DFT results

## gallium(III) arsenide (F-43m, no. 216), ordered alloy formed by replacing 1 out of every 8 As atoms with Sb, F-43m Ga8As7Sb cell, zero net charge, [111] tensile loading, transverse and shear stresses relaxed
DFT-r2SCAN results
relative change in volume ΔV/V0 under 1% tensile strain: 0.7 %
relative change in volume ΔV/V0 under 2.5% tensile strain: 1.7 %
relative change in volume ΔV/V0 under 5% tensile strain: 3.5 %
relative change in volume ΔV/V0 under 7.5% tensile strain: 5.4 %
relative change in volume ΔV/V0 under 10% tensile strain: 7.4 %
relative change in volume ΔV/V0 under 12.5% tensile strain: 9.5 %

## hafnium (P63/mmc, no. 194), sheared along [2-1-10] on (0001), cell otherwise free to relax
DFT-r2SCAN results
change in volume when sheared to 1.4% strain: 0.0 %
change in volume when sheared to 3.5% strain: 0.0 %
change in volume when sheared to 7% strain: 0.0 %
change in volume when sheared to 10.5% strain: -0.1 %
change in volume when sheared to 14% strain: -0.2 %
change in volume when sheared to 17.5% strain: -0.3 %

## W (Im-3m), ordered alloy with Ag on 1 of 16 W sites, neutral W15Ag cell of symmetry Pm-3m, in tension along [100], other stresses relaxed
DFT-r2SCAN results
relative change in volume ΔV/V0 under 1% tensile strain: 0.4 %
relative change in volume ΔV/V0 under 2.5% tensile strain: 1.0 %
relative change in volume ΔV/V0 under 5% tensile strain: 1.9 %
relative change in volume ΔV/V0 under 7.5% tensile strain: 2.8 %
relative change in volume ΔV/V0 under 10% tensile strain: 3.3 %
relative change in volume ΔV/V0 under 12.5% tensile strain: 3.7 %

## copper iodide (F-43m, no. 216), sheared along [11-2] on (111), cell otherwise free to relax
DFT-r2SCAN results
change in volume when sheared to 42% strain: -4.1 %
change in volume when sheared to 45.5% strain: -4.6 %
change in volume when sheared to 46.4% strain: -4.7 %
change in volume when sheared to 47.2% strain: -4.8 %
change in volume when sheared to 48.1% strain: -4.7 %

## ZrN (Fm-3m), under a constant hydrostatic tension of 2 GPa, in shear on (110) along [1-10], other stresses relaxed, stress and strain counted from the hydrostatic state
DFT-r2SCAN results
change in volume when sheared to 1.4% strain: 0.0 %
change in volume when sheared to 3.5% strain: 0.2 %
change in volume when sheared to 7% strain: 0.8 %
change in volume when sheared to 10.5% strain: 1.8 %

## ruthenium monosilicide (Pm-3m, no. 221), (110)[001] shear with a fixed superimposed hydrostatic pressure of 8 GPa, other stresses relaxed to their hydrostatic values, stress and strain in excess of the hydrostatic preload
DFT-r2SCAN results
change in volume when sheared to 1.4% strain: 0.0 %
change in volume when sheared to 3.5% strain: 0.1 %
change in volume when sheared to 7% strain: 0.4 %
change in volume when sheared to 10.5% strain: 0.9 %

## platinum dialuminide (Fm-3m, no. 225), fluorite structure, (110)[1-10] shear, other stress components relaxed
DFT-r2SCAN results
remark: past the first instability in r2SCAN
change in volume when sheared to 14% strain: 0.0 %
change in volume when sheared to 17.5% strain: -0.1 %
change in volume when sheared to 21% strain: -0.2 %
change in volume when sheared to 24.5% strain: -0.2 %
change in volume when sheared to 28% strain: -0.3 %
change in volume when sheared to 31.5% strain: -0.2 %

## indium (I4/mmm, no. 139), body-centred tetragonal structure, in shear on (011) along [1-11], other stresses relaxed
DFT-r2SCAN results
remark: in r2SCAN the structure is unstable, or nearly so, even before it's strained
change in volume when sheared to 7.9% strain: 0.4 %
change in volume when sheared to 8.8% strain: 0.5 %
change in volume when sheared to 10.5% strain: 0.8 %

## TiO2 (P42/mnm), rutile-type structure, in shear on (110) along [001], other stresses relaxed
DFT-r2SCAN results
change in volume when sheared to 1.4% strain: 0.0 %

## cerium dioxide (Fm-3m, no. 225), C1 (fluorite) structure, fully relaxed tensile deformation in the [100] direction
DFT-r2SCAN results
remark: run without spin, though a magnetic state lies lower at the highest stress; past the first instability in r2SCAN
relative change in volume ΔV/V0 under 22.5% tensile strain: 14.8 %
relative change in volume ΔV/V0 under 25% tensile strain: 16.9 %
relative change in volume ΔV/V0 under 27.5% tensile strain: 19.0 %
relative change in volume ΔV/V0 under 30% tensile strain: 21.2 %
relative change in volume ΔV/V0 under 32.5% tensile strain: 23.6 %
relative change in volume ΔV/V0 under 35% tensile strain: 26.1 %

## titanium mononitride (Fm-3m, no. 225), sheared along [11-2] on (111), cell otherwise free to relax
DFT-r2SCAN results
remark: past the first instability in r2SCAN
change in volume when sheared to 17.5% strain: 2.8 %
change in volume when sheared to 21% strain: 3.9 %
change in volume when sheared to 24.5% strain: 5.2 %
change in volume when sheared to 28% strain: 6.7 %
change in volume when sheared to 31.5% strain: 8.2 %
change in volume when sheared to 35% strain: 10.0 %